1. gas-phase reaction ZnH(OH) → Zn + H2O: r2SCAN-D4//PBE0-D3(BJ) (remark: not checked against measurements; the program warned about an electronic state) activation enthalpy at 298 K (one step) 262.3 kJ/mol
2. protonolysis reaction AlF$_{3}$(g) + HCOOH(g) → Al(HCOO)F$_{2}$(g) + HF(g): PBE0-D3(BJ)//ωB97X-D3(BJ) (remark: the same calculation in ωB97M-V missed its lab check on activation energies; the saddle lies below the separated products) activation enthalpy at 298 K (from separated reactants, singlet path) -47.6 kJ/mol
3. w-GaN:Y with Y at 50% of cation sites, stress-free, one quasi-random Ga24Y24N48 cell: r²SCAN (remark: not checked against measurements) static permittivity perpendicular to c (at fixed strain) 13.50, static permittivity along c (at fixed strain) 17.89
4. H$_{2}$S(ads) on a-SiO$_{2}$, OH site density 4.1 /nm², coverage 0.69 per nm², intact: RPBE-D3//r2SCAN+rVV10 (remark: the same calculation in r2SCAN+rVV10 missed its lab check; one small patch, and a learned potential made the glass; the surface is metastable, as it has a lower form) adsorption energy (negative if bound) -0.51 eV
5. isolated Mo adatom on Mo(110) with in-surface Cu at a concentration of 1/4 ML: r2SCAN+rVV10 (remark: this method missed its lab check on metal adatoms; the added element's arrangement is assumed) adsorption energy from the free atom (negative if bound) -4.694 eV
6. Cu interstitial in a-HfO$_{2}$, charge 0, mean over cells: r²SCAN (remark: a learned potential made the glass; charge or spin leaves the guest in some cells) Bader charge of Cu (at the start of migration) 0.50 e, net spin moment (at the start of migration) 1 μB, distance from Cu to its nearest atom (at the start of migration) 1.96 Å, strain energy of the glass (at the start of migration) 0.99 eV
7. a-In-Zn-O (cation ratio In:Zn = 1:3), O atom (neighbours Zn at 1.84 Å (which has 3 O), Zn at 1.92 Å (4 O), Zn at 2.01 Å (4 O), Zn at 2.12 Å (5 O); 2.83 Å from the defect) at an O vacancy (charge +2; the missing O was bonded to 2 In and 1 Zn; nearest metals In at 2.3 Å, Zn at 2.3 Å, In at 2.7 Å, Zn at 2.8 Å and Zn at 2.9 Å): HSE06 ΔSCF on r2SCAN geometries (remark: not checked against measurements; a learned potential made the glass; without the cell's charged background, about 0.2 eV higher per unit of positive charge) core-level O 1s binding-energy shift (relative to its element's mean in the defect-free film) 0.24 eV
8. the gas-phase dissociative ionization e⁻ + B(O)Me → BMe + O⁺ + 2 e⁻: B2GP-PLYP-D3(BJ)//ωB97X-D3(BJ) (remark: not checked against measurements) thermochemical threshold energy at 0 K 22.96 eV
9. fluorinated monoclinic HfO2(-111), with 18.3 F per nm², reaction Hf(acac)2* + F* + Sn(acac)2(g) → Hf(acac)3* + SnF(acac)(g) at a top Hf atom (originally bonded to already come out onto the surface, 6.3 Å from its site, and has 6 F), in a rebuilt form of the surface, 1.31 nm² cell: r2SCAN+rVV10 (remark: not checked against measurements; crowded by its periodic images; the surface has many rebuilt forms, and lower ones may exist; the surface is metastable, as it has a lower form) reaction energy of the ligand's uptake -0.29 eV
10. Wulff shape of rutile (P42/mnm) TiO2, with water at a chemical potential of -1.0 eV from a free molecule's energy at 0 K, built from the faces (001), (100), (101), (110): r2SCAN+rVV10 (remark: not checked against measurements) area share of the (110) faces 57 %, area share of the (101) faces 38 %, area share of the (100) faces 6 %, area share of the (001) faces 0.0 %
11. magnesium nickel germanide (MgNiGe) (Pnma), (100) top surface, current along [010], single crystal with fully diffuse surfaces: r2SCAN + a Boltzmann size-effect model (remark: not checked against measurements; its bulk resistivity comes from a calculation that missed its lab check) square-wire resistivity at 295 K (5 nm wide) 30.3 μΩ cm, square-wire resistivity at 295 K (10 nm wide) 21.4 μΩ cm, square-wire resistivity at 295 K (20 nm wide) 16.9 μΩ cm
12. OH-terminated a-MoO$_{3}$ (4.1 OH/nm²) as a model for molybdenum native oxide, reaction O-H* + HfCp2Me2 → O-Hf(C5H5)2Me* + CH4 (HfCp2Me2 = bis(cyclopentadienyl)dimethylhafnium), 1.46 nm² cell: r2SCAN+rVV10 (remark: this method missed its lab check on barriers; from a constrained structure, not a true saddle; one patch of a glass that a learned potential made) activation barrier (from the adsorbed state) 0.58 eV, transition-state energy (relative to the separated reactants) -0.33 eV